Formula; System; Method; Remark; ¹¹⁵In C_Q [MHz]; Asymmetry parameter η of the electric field gradient tensor
amorphous InGaZnO4; "In atom (bonded to 5 O; 3.72 Å from the defect) at an O vacancy holding one H (charge -1; as H on metal; the missing O was bonded to 1 In and 2 Ga; nearest metals Ga at 1.5 Å, Zn at 1.6 Å, Zn at 2.3 Å, Ga at 2.5 Å and Ga at 3.0 Å)"; r²SCAN; "such values missed their lab check, which had only other elements; a learned potential made the glass; metals trap two of the electrons, and in HSE06 such forms are almost never as stable as charge +1"; 278; 0.87